Computed values

SrIn2N2 (P63/mmc, No. 194)
functional: DD-RSH-CAM
calculated maximum gap around the Fermi energy: 1.140 eV
calculated HOMO-LUMO gap: 1.140 eV

Ga6AsP4Sb (P1, No. 1)
functional: PBEsol
remark: doubtful
conduction-band effective mass: 0.22 m₀

ZrPd4Al3 (R-3m, No. 166)
functional: HSE06
remark: doubtful: it includes the strain energy of another functional's geometry
ΔEf: -0.96 eV atom⁻¹

Ga5AlN3Sb3 (Cm, No. 8), neutral interstitial oxygen, 36-atom cell, chemical potentials of the pure elements
functional: r²SCAN
defect formation enthalpy ΔHf: -2.75 eV